Zr3AlO (space group Cmcm) | DFT (r2SCAN) | net magnetic moment μ: 0.00 μ_B/atom
NbOs (space group Pm-3m) | DFT (r2SCAN) | net magnetic moment μ: 0.00 μ_B/atom
Ga4As2O9 (space group Pbam) | DFT (r2SCAN) | net magnetic moment μ: 0.00 μ_B/atom
rock-salt VH (space group Fm-3m) | DFT (r2SCAN) | net magnetic moment μ: 0.07 μ_B/atom
Ag2CdSnTe2Se2 (space group P1) | DFT (r2SCAN) | net magnetic moment μ: 0.00 μ_B/atom
Li2Si3O7 (space group Pbcm) | DFT (r2SCAN) | net magnetic moment μ: 0.00 μ_B/atom
Mn7Ge (space group I4mm) | DFT (r2SCAN) (remark: the magnetic order is undecided) | net magnetic moment μ: 0.00 μ_B/atom
Zr6Ni2N (space group C2/m) | DFT-PBEsol | net magnetic moment μ: 0.00 μ_B/atom
Nb2ReB2 (space group P4/mbm) | DFT (r2SCAN) | net magnetic moment μ: 0.00 μ_B/atom
As2Se6S (space group C2/m) | r²SCAN+D4 | net magnetic moment μ: 0.00 μ_B/atom
Ce2SnO2 (space group I4/mmm) | DFT (r2SCAN) | net magnetic moment μ: 0.00 μ_B/atom
Zr2Co2In (space group P4/mbm) | r²SCAN+rVV10 | net magnetic moment μ: 0.00 μ_B/atom